First-principles data

Task: estimate the r2SCAN result for TiGa2 in I41/amd.
Answer: free-carrier plasma frequency 3.5 eV, root-mean-square Fermi velocity 0.49 ×10⁶ m/s, density of states at the Fermi level for both spins 0.29 per eV per atom, λe-ph 0.21, electron–phonon transport coupling constant λtr 0.23 and phonon energy at which the cumulative transport electron-phonon coupling reaches half its total 21 meV

Q: What does PBEsol with spin–orbit coupling give for the Mg-Pt-Au compound Mg₃Pt₂Au in P4/mmm?
A: The free-carrier plasma frequency is 6.2 eV, the root-mean-square Fermi velocity is 0.98 ×10⁶ m/s, the density of states at the Fermi level for both spins is 0.24 per eV per atom, the λe-ph is 0.20, the electron–phonon transport coupling constant λtr is 0.21 and the phonon energy at which the cumulative transport electron-phonon coupling reaches half its total is 8.3 meV.

Q: What does PBEsol with spin–orbit coupling give for the calcium lanthanum telluride CaLa₄Te₅ in I4/mmm?
A: The plasma frequency along the a axis is 4.3 eV and the plasma frequency ωp along c is 3.0 eV.

Q: What does r2SCAN give for zirconium digermanide in Cmcm?
A: The plasma frequency along the a axis is 4.0 eV, the Drude plasma frequency along b is 2.1 eV and the plasma frequency ωp along c is 4.2 eV.

Q: What does r2SCAN give for the Ta-Ga compound Ta₃Ga₂ in P4/mbm?
A: The free-carrier plasma frequency is 3.9 eV, the root-mean-square Fermi velocity is 0.57 ×10⁶ m/s, the Allen–Dynes logarithmically averaged phonon energy is 15 meV, the λ-weighted rms phonon frequency √⟨ω²⟩ is 18 meV, the product λ⟨ω²⟩ of electron-phonon coupling strength and mean-square phonon energy is 70 meV² and the energy below which phonons contribute 50% of the EPC constant λ is 14 meV.

Task: estimate the PBEsol with spin–orbit coupling result for SrIrGe3 in I4mm.
Answer: free-carrier plasma frequency 3.9 eV, root-mean-square Fermi velocity 0.59 ×10⁶ m/s, density of states at the Fermi level for both spins 0.33 per eV per atom, λe-ph 0.40, electron–phonon transport coupling constant λtr 0.38 and phonon energy at which the cumulative transport electron-phonon coupling reaches half its total 14 meV

Task: estimate the r2SCAN result for Zr3TiN4 in R-3m.
Answer: plasma frequency along the a axis 7.0 eV and plasma frequency ωp along c 7.1 eV

Q: What does r2SCAN give for the Ca-Mg-Pd compound Ca₂MgPd₂ in Immm?
A: The plasma frequency along the a axis is 5.5 eV, the Drude plasma frequency along b is 5.3 eV and the plasma frequency ωp along c is 4.6 eV.